aluminum nitride (AlN), Ca-for-Al substitution adjacent to a Zn-for-Al substitution (Ca_Al–Zn_Al), charge -1, spin 1/2, about Cs symmetry, nucleus: Al with 4 N at 1.86 to 1.89 Å, 1.86 Å from the atom with the most spin, mean of 2 alike | PBEsol on HSE06 geometries (remark: the isotropic part lacks core polarization) | ²⁷Al isotropic hyperfine coupling constant: -19.8 MHz | ²⁷Al anisotropic hyperfine constant b (A∥ = a + 2b): 0.61 MHz
vitreous Si4O5N2, reaction Si-N + HBr → Si-Br + H-N of one molecule with one Si-N bond, single site selected for low ETS, d(Si–N) = 1.75 Å, attacked Si bonded to 2 O + 2 N, leaving N to 3 Si, ∠Si–N–Si = 115° and 129° from this bond | transition-state theory on r2SCAN+rVV10 (remark: not checked against measurements; a learned potential made the glass; the attacked bond doesn't fully break; no tunnelling or back reaction) | log10 prefactor (s⁻¹, incl. ZPE term, 25 °C): 13.3 | log10 of the first-order rate constant in s⁻¹ at 400 °C for a molecule adjacent to the bond: 10.1 | log10 per-bond rate (s⁻¹, equilibrated with 1 bar of gas, 400 °C): 6.0 | log10 prefactor (s⁻¹, incl. ZPE term, 400 °C): 12.9 | log10 of the first-order rate constant in s⁻¹ at 900 °C for a molecule adjacent to the bond: 11.1 | log10 per-bond rate (s⁻¹, equilibrated with 1 bar of gas, 900 °C): 6.0
O-vacancy defect close to the Al2O3-on-GaAs(001) interface (GaAs termination: As), 1.8 Å from the upper As-terminated (001) face of GaAs, interface 1, into amorphous Al2O3, 3 Al bonded | r2SCAN (remark: one site in one model; shallow levels aren't counted) | thermodynamically stable charge state for all Fermi levels in the GaAs gap: 0.00 e
fluorinated monoclinic HfO2(-111) surface (18.3 F/nm²), surface F atom (bonded to Hf; 0.5 Å below the adsorbate-free surface's top heavy atom) beside intact adsorbed SiH3(NiPr2), areal coverage of 0.76 per square nanometer | PBEsol ΔSCF on r2SCAN+rVV10 geometries (remark: its lab check passed, but had no case like this; the surface is metastable, as it has a lower form; a bond of the surface opens) | F 1s binding energy (referenced to the vacuum level of the adsorbate-free surface, calibrated to one measured line): 691.06 eV
fluorite calcium fluoride, N interstitial (N_i), most stable configuration on the diffusion path | r2SCAN (remark: not checked against measurements) | charge-state +1 relaxation volume, Fermi level pinned to the valence band edge: 12.2 Å^3 | relaxation volume ΔV_rel of the +1 charge state, Fermi energy at the conduction band edge: 22.9 Å^3
amorphous GaZnO_x (Ga/Zn = 1/2), O atom (of a hydroxyl; neighbours Ga at 1.89 Å (which has 4 O), Zn at 2.03 Å (4 O); H at 0.999 Å; 1.0 Å from the defect) at interstitial H (charge +1; as a hydroxyl; nearest metals Ga at 2.4 Å, Zn at 2.4 Å, Zn at 2.5 Å, Zn at 2.9 Å and Zn at 3.0 Å) | HSE06 ΔSCF on r2SCAN geometries (remark: a learned potential made the glass; includes a lasting rearrangement of the glass; without the cell's charged background, about 0.2 eV higher per unit of positive charge) | O 1s core-level binding energy shift relative to the O average in the defect-free film: 1.22 eV
orthorhombic Hf0.5Zr0.5O2(100) on amorphous SiO2, O atom (bonded to 1 Si at 1.61 Å and 1 Hf at 2.15 Å with an angle of 125°; 6.3 Å from the defect's centre; 0.7 Å into the amorphous SiO2 from the interface) at interstitial H (charge -1; 0.4 Å into the amorphous SiO2 from the interface) in a stack | r2SCAN ΔSCF on HSE06 geometries (remark: atoms' shifts narrowly missed their lab check; one small model of the interface; the alloy is an ordered stand-in) | O 1s chemical shift relative to the same atom in the absence of the defect: -0.19 eV
aluminum (Al) in Fm-3m, cubic, substitutional Ni atom (Ni_Al) | optB86b-vdW on r2SCAN geometries (remark: not checked against measurements) | heat of solution of Ni from bulk nickel: -0.85 eV